Crystal; Space group; Functional; Remark; Result
ordered PtGe0.5Si0.5; P4mm; DFT-PBEsol; -; "intraband plasma frequency ω_p (E ∥ c) 4.428 eV; directionally averaged resistivity–mean free path product 21.73 10⁻¹⁶ Ω m²; resistivity–mean free path product in the basal plane 21.75 10⁻¹⁶ Ω m²; ρλ along the c-axis 21.69 10⁻¹⁶ Ω m²; Poisson's ratio (Voigt–Reuss–Hill average) 0.332; polycrystalline P-wave velocity 4.510 km s⁻¹"
C2Ta2TiV; P3m1; DFT-PBEsol; doubtful; intraband plasma frequency ω_p (E ∥ c) 2.636 eV